Simulation summary

## SrHfNi4Si4 (space group C2/m, #12), under biaxial strain of +3% in the (010) plane, other dimensions fixed
PBEsol results
D(E) averaged from about 0.2 eV below to about 0.2 eV above EF: 0.678 states/eV per atom
direction-averaged in-plane stress σip (positive for tension): 8.753 GPa

## NiCu4 (space group C2/m, #12), under biaxial strain of +3% in the (001) plane, other dimensions fixed
PBE results
D(E) averaged from about 0.2 eV below to about 0.2 eV above EF: 0.502 states/eV per atom
direction-averaged in-plane stress σip (positive for tension): 8.413 GPa

## HfMoSe3Te (space group P3m1, #156), [11-20], [0001] shear strain component = +1.12%
optB88-vdW results
D(E) averaged from about 0.2 eV below to about 0.2 eV above EF: 0.308 states/eV per atom
energy difference ΔE with respect to the unstrained lattice: 0.046 meV atom⁻¹
tangential stress: 0.076 GPa

## NiSe, 2D form, in-plane strain: +1%, biaxial
PBE+SOC results
D(E) averaged from about 0.2 eV below to about 0.2 eV above EF: 1.233 states/eV per atom

## Li2NiCuO4 (space group P2/m, #10)
PBE results
D(E) averaged from about 0.2 eV below to about 0.2 eV above EF: 0.149 states/eV per atom

## CoAg2Cu (space group R3m)
PBE results
D(E) averaged from about 0.2 eV below to about 0.2 eV above EF: 0.715 states/eV per atom
mean Fermi velocity ⟨vF⟩: 4.170 10⁵ m/s
spin polarization near EF: -58.35 %
largest local spin magnetic moment μ_spin: 1.762 Bohr magnetons

## Sn3Ge3Si2 (space group P3m1, #156), +1% biaxial strain parallel to (11-20)
PBEsol results
D(E) averaged from about 0.2 eV below to about 0.2 eV above EF: 0.079 states/eV per atom
energy difference ΔE with respect to the unstrained lattice: 1.900 meV atom⁻¹
direction-averaged in-plane stress σip (positive for tension): 1.230 GPa

## TaMo7 (space group C2/m, #12), external pressure of 4 GPa
LDA results
D(E) averaged from about 0.2 eV below to about 0.2 eV above EF: 0.550 states/eV per atom

## ZrPtGe2 (space group Pmn21, #31), +2.4% biaxial strain parallel to (010)
PBEsol results
D(E) averaged from about 0.2 eV below to about 0.2 eV above EF: 0.402 states/eV per atom
energy difference ΔE with respect to the unstrained lattice: 11.43 meV atom⁻¹
direction-averaged in-plane stress σip (positive for tension): 4.470 GPa

## SnGe6Pb (space group Pm, #6), -2% biaxial strain parallel to (100)
PBE results
remark: doubtful: the k-mesh, or the interpolation on it, may be too coarse
D(E) averaged from about 0.2 eV below to about 0.2 eV above EF: 0.102 states/eV per atom

## AuZn2Ga2 (space group Ccc2, #37), in the unit cell of AuZn2Sn2
PBEsol+D3(BJ) results
remark: doubtful: a control may not isolate what it is meant to, or may not be quite as described
D(E) averaged from about 0.2 eV below to about 0.2 eV above EF: 0.463 states/eV per atom

## L12 Ni3Ge (space group Pm-3m, #221)
optB88-vdW results
D(E) averaged from about 0.2 eV below to about 0.2 eV above EF: 0.611 states/eV per atom
mean Fermi velocity ⟨vF⟩: 1.395 10⁵ m/s